Simulation summary

1. La5Rh4 (space group #62): DFT-r2SCAN stiffness coefficient c11 89.0 GPa, stiffness coefficient c12 58.6 GPa, stiffness coefficient c13 59.7 GPa, stiffness coefficient c22 79.7 GPa, stiffness coefficient c23 62.4 GPa, stiffness coefficient c33 101 GPa
2. BaAgMgF6 (space group #12): DFT-r2SCAN bulk modulus B 55 GPa
3. iron(II) oxide (FeO) (space group #15): r2SCAN+U stiffness coefficient c44 61.4 GPa, stiffness coefficient c55 70.5 GPa, stiffness coefficient c66 53.2 GPa, stiffness coefficient c15 3.7 GPa, stiffness coefficient c25 19.4 GPa, stiffness coefficient c35 29.7 GPa
4. V6WCo (space group #200): DFT-r2SCAN formation energy from the elements -0.02 eV per atom
5. Ta3W4Mo2 (space group #164): DFT-r2SCAN shear elastic modulus 106 GPa, Young modulus 282 GPa, Poisson's ratio ν 0.33, calculated density 16.5 g/cm^3, inverse volume compressibility 270 GPa, universal anisotropy 0.19
6. Y3Ir2PtSn3 (space group #189): DFT-r2SCAN atomic volume 21.2 Å³/atom
7. chalcopyrite AgAlS2 (space group I-42d): DFT-r2SCAN electron effective mass 0.25 m₀
8. MnTaO4 (space group #2): r2SCAN+U hole effective mass along a direction 10° from [101] 1.6 m₀, hole effective mass at 20° from the normal to the ac plane 4.4 m₀, hole effective mass along a direction 26° from [1−1−1] 15 m₀
9. Ca2Zn5Al3 (space group #72): DFT-r2SCAN average net Bader charge per Ca atom 1.38 e, average net Bader charge per Zn atom -0.92 e, average net Bader charge per Al atom 0.62 e
10. CoCrI6 (space group #15): r2SCAN+U+rVV10 cobalt electric field gradient (Vzz) 8.36 ×10²¹ V/m², EFG asymmetry parameter η at the Co site 0.06, abs(CQ) for Co 84.9 MHz, highest Co NQR frequency 18.2 MHz, chromium electric field gradient (Vzz) 0.15 ×10²¹ V/m², EFG asymmetry parameter η at the Cr site 0.50
11. CsLiTiS3 (space group #63): DFT-r2SCAN Ti–S nearest-neighbor distance 2.18 Å, Li–S nearest-neighbor distance 2.50 Å, Cs–S nearest-neighbor distance 3.39 Å
12. K2AuTaSe4 (space group Fddd): r2SCAN+rVV10 potassium electric field gradient (Vzz) 0.48 ×10²¹ V/m², EFG asymmetry parameter η at the K site 0.28, abs(CQ) for K 0.706 MHz, highest K NQR frequency 0.358 MHz, tantalum electric field gradient (Vzz) 4.34 ×10²¹ V/m², EFG asymmetry parameter η at the Ta site 0.59
13. Y3Sc2S7 (space group Cm): DFT-r2SCAN formation energy from the elements -2.33 eV per atom
14. Ba2Cu2ThSe5 (space group #12): r2SCAN+SOC spin-splitting energy ΔE (VB) 0.00 meV, linear-in-k valence-band spin-splitting parameter 0.00 eV Å, conduction-band spin splitting 0.00 meV, spin-splitting coefficient α for conduction electrons 0.00 eV Å
15. La2SnSe4 (space group C2/m): r2SCAN+rVV10 hole effective mass at 4° from the a* axis 0.49 m₀, mh* (∥ b) 0.82 m₀, effective mass of holes at 4° to the c-axis 1.1 m₀
16. Ba2InGaO5 (space group #74): r2SCAN shifted to the HSE06 gap index of refraction for a-polarized light (589 nm) 1.97, refractive index at 589 nm for light polarized along b 1.99, real part of the refractive index for E ∥ c at 589 nm 1.99
17. ZrP2S6 (space group R3): r2SCAN+rVV10 formation energy from the elements -0.78 eV per atom
18. NaNi(SO4)F (space group C2/c): r2SCAN+U avg. spin mag. moment per Ni (own + induced) 2 Bohr magnetons
19. Na2YWO4(PO4) (space group #73): r2SCAN+SOC spin-splitting energy ΔE (VB) 0.00 meV, linear-in-k valence-band spin-splitting parameter 0.00 eV Å, conduction-band spin splitting 0.00 meV, spin-splitting coefficient α for conduction electrons 0.00 eV Å
20. Ba2TiOF6 (space group #9): DFT-r2SCAN energy offset between the first and second valence bands 0.03 eV
21. LaInAs (space group #129): r2SCAN+rVV10 volume-normalized absorption cross section of a small nanosphere in water (400–700 nm) 16 μm²/μm³, volume-normalized absorption cross section of a small nanosphere in water (700–1350 nm) 13 μm²/μm³
22. cesium nickel ferrocyanide (Cs2NiFe(CN)6) (space group #225): DFT-r2SCAN formation energy from the elements -0.20 eV per atom
23. RbZn2MnCl8 (space group #2): DFT-HSE06 computed Eg 1.18 eV
24. La2ReO5 (space group #87): DFT-r2SCAN bulk modulus B 145 GPa